Calculations on the gas-phase abstraction pathway from W(CH3)6 + CH3 to W(CH2)(CH3)5 + CH4 with ωB97M-V//ωB97X-D3(BJ) (remark: this method missed its lab check on activation energies) yield a ΔH‡(298 K) relative to separated reactants on the doublet surface of 34.0 kJ/mol.
Calculations on interstitial Rh in amorphous TiO2 (charge +1, Fermi level at mid-gap, mean over cells' lowest sites) with HSE06 on r²SCAN geometries (remark: not checked against measurements; a learned potential made the glass) yield a formation energy with μ_Rh set to the energy of an isolated Rh atom of -4.26 eV.
With r²SCAN ΔSCF on r²SCAN+rVV10 geometries, we obtain for a surface Hf atom (bonded to 5 O and N, and to O of the adsorbate; 1.2 Å below the adsorbate-free surface's top heavy atom) beside intact adsorbed HCOOH on aminated m-HfO2(001) surface with bridging NH2 and bridging OH coverages of 3.8 and 3.8 nm⁻², respectively (coverage 0.95 per nm²) (remark: its lab check passed, but had no case like this; the surface is metastable, as it has a lower form; at best metastable, as a reacted form is lower; less sure for a transition metal in a compound) a binding energy offset of the hafnium 4f7/2 photoemission peak from the substrate's own peak of -0.08 eV, an initial-state part of BE(Hf 4f7/2) − BE(substrate Hf 4f7/2) of -0.24 eV and a Hf 4f7/2 XPS shift due to final-state effects, measured from the substrate's own peak of 0.16 eV.
Calculations on rhombohedral InGaZnO4 (R3m) with Y substituting for 11.1% of the Zn (1.4×10²¹ dopants per cm³) (crystal with Ga and Zn in separate layers, periodic array of neutral dopants, at the undoped r2SCAN lattice, no spin-orbit coupling) with LAK on r²SCAN geometries (remark: the same calculation in HSE06 missed its lab check) yield a theoretical doped-minus-undoped band gap difference using the host-like band edges of 0.202 eV.
With HSE06-D3(BJ)//r²SCAN+rVV10, we obtain for the etch reaction CuCl(s) + 2 pyridine(g) → CuCl(py)2(g) (py = pyridine) of CuCl(s) (space group F-43m) (remark: only r2SCAN+rVV10 has a lab check's verdict) an energy of the overall reaction per atom removed of 0.30 eV.
Calculations on the band of the antisymmetric W-F stretch of F bonded to W (the lower in wavenumber of 2 such; one mode per cell) at the reacting site after the step O-SiMe3* + WF6 → O-WF5* + SiMe3F (earlier: SiMe3(NMe2) binds at O-H and loses NMe2 as HNMe2) on OH-terminated α-cristobalite SiO2(101) with 4.9 single Si-OH groups per nm² (1.6 nm² cell) with DFT (PBEsol) (remark: not checked against measurements; the product may have lower forms) yield an infrared intensity I_⊥ (per cell, field perpendicular to the surface plane) of 5.1 km/mol.
With rev-vdW-DF2, we obtain for SiH3SiHSiH3 adsorbed on Si-terminated tetragonal MoSi2(112) precovered with 5.6 I per nm² (1.24 nm² cell) (remark: the surface itself rearranges; the layer rearranges into a higher form than its reference, and a lower one may exist; the search may have missed a lower arrangement of the layer) a minimum Si-Si bond length between adsorbate and surface of 2.39 angstrom, a longest Si-H bond length in the adsorbate of 1.51 angstrom and a Si–Si bond length in the adsorbate of 2.36 angstrom.
With r2SCAN meta-GGA, we obtain for the Va_Sc–Al_Sc complex in C-type scandium oxide (charge 0, C1 symmetry, further mode above the host's phonon bands: the only one, largest on an O with 1 Al, 3 Sc and 1 O as neighbours) a vibrational frequency in the harmonic approximation of 736 cm^-1.
Calculations on N_O in hexagonal lanthanum oxide (net spin 1 μB at charge 0 and 0 μB at charge -1) with HISS (remark: such values missed their lab check) yield a vertical emission energy for radiative electron capture at charge state 0 of 1.94 eV and an E_abs for electron photoemission to the conduction band from q = -1 (vertical) of 3.78 eV.
With HSE06 hybrid DFT, we obtain for an added F atom (bonded to 1 Ga at 1.79 Å; 0.5 Å into the amorphous Al2O3 from the interface) at a Ga dangling bond (backed by two As and one O) with added F (charge 0; 0.1 Å into the In0.5Ga0.5As from the interface) in a stack of cation-terminated In0.5Ga0.5As(001) capped with Al2O3 (remark: one small model of the interface; the alloy is an ordered stand-in) a ground-state IAO charge of F of -0.55 e.
With DFT-LDA, we obtain for Tb-doped monoclinic ZrO2 (P21/c) with Tb on 18.8% of cation sites and charge-compensating vacancies on 4.69% of O sites (stress-free, one quasi-random Zr26Tb6O61 cell) (remark: not checked against measurements; 4f levels left out) a theoretical band gap E_g (counting any defect levels) of 3.6 eV.
Calculations on Cd_Si in 4H-silicon carbide (4H polytype, hexagonal (h) Si site, charge +1, 3 unpaired electrons, no free-carrier scattering, 1e20 defects/cm³, averaged over directions) with PBEsol (partly with r²SCAN force constants) + T-matrix and Boltzmann transport (remark: the same calculation in r2SCAN missed its lab check on dopants that give free carriers; the defect's scattering is probably a little low; leaves out scattering by the defect's spin or reorientation; from a small supercell, whose images affect the defect strongly; sensitive to a small gap between the defect's levels) yield a lattice thermal conductivity (LTC) at T = 200 K of 212 W/m-K, a lattice thermal conductivity (LTC) at T = 400 K of 114 W/m-K and a lattice thermal conductivity (LTC) at T = 600 K of 81.7 W/m-K.